Calculated properties

## SnGe3Si6 (Imm2), -1.5% biaxial strain in the (100) plane
r2SCAN results
remark: doubtful: differences from other cells or methods may come from unequal k-meshes, smearings or other settings; without LO-TO splitting
ω_max(Γ): 498 cm^-1

## barium ruthenium aluminum oxide Ba2RuAlO6 (Fm-3m), [110]–[001] shear strain: +3%
PBEsol results
remark: not the ground state; without LO-TO splitting
ω_max(Γ): 722 cm^-1

## ZrOSe (P4/nmm)
LDA results
calculated bandgap energy: 0.41 eV

## sodium calcium cadmium antimonide NaCaCdSb (F-43m)
PET-OMAD-S (machine-learned potential) results
polycrystalline shear modulus in the Voigt-Reuss-Hill approximation: 18.56 GPa
Young's modulus E in the Hill approximation: 46.56 GPa
single-crystal elastic constant C11: 51.47 GPa
single-crystal elastic constant C12: 21.67 GPa
single-crystal elastic constant C44: 21.49 GPa
Poisson's ratio (Hill): 0.255

## WGe5C6 (C222), lattice parameters set to WSi5C6 values
HSE06 results
density of states within about 0.4 eV of the Fermi energy: 0.269 states/eV per atom

## SnGeSi (Imm2)
LDA results
ΔEf: 0.09 eV atom⁻¹

## magnesium zinc oxide Mg4ZnO5 (I4/mmm), +2.4% (001) biaxial strain
r2SCANh results
calculated bandgap energy: 4.42 eV

## strontium silver selenide SrAg2Se2 (P-3m1)
r2SCAN results
mean atomic volume: 24.8 Å3/atom

## barium tungsten selenide BaWSe4 (I41/amd), -2% (001) biaxial strain
r2SCAN results
mean atomic volume: 35.4 Å3/atom

## HfZr2Co3Ni3Ga3 (Imm2)
r2SCAN results
net magnetic moment μ: 0.50 μB/atom

## FePt2Ni (P4/mmm), -0.5% biaxial strain in the (001) plane
HSE03 results
net magnetic moment μ: 1.41 μB/atom

## CuAu-ordered CuAlS2, pressurized to 6 GPa
PET-MAD-S 1.6+D3(BJ) (machine-learned potential) results
lattice thermal conductivity at room temperature, averaged over x, y and z: 7.574 W/m-K
lattice contribution to the thermal conductivity normal to the c axis at room temperature: 8.558 W/m-K
phonon thermal conductivity along the c-axis at room temperature: 5.604 W/m-K
average κL at room temperature (isotopically pure): 7.640 W/m-K

## Cs5AuO2Te (P4/mmm)
PET-OMat-S (machine-learned potential) results
incompressibility: 17 GPa

## ScAl2CNO (R-3m), uniaxially strained by +3% along [11-20]
r2SCAN+rVV10 results
mean atomic volume: 11.2 Å3/atom

## Ba2GaNbO6 (Fm-3m), +1.5% biaxial strain in the (111) plane
CHGNet 0.3.0 (machine-learned potential) results
mean atomic volume: 13.9 Å3/atom

## Ti2RuPdGa2 intermetallic (P-6m2), pressurized to 12 GPa
PBEsol results
cell length a: 4.292 Å
lattice parameter c: 5.135 Å
ρ: 8.973 g/cm³
avg. NN distance rNN: 2.465 Å
average Ru-site bond length (11 nearest neighbors): 2.649 Å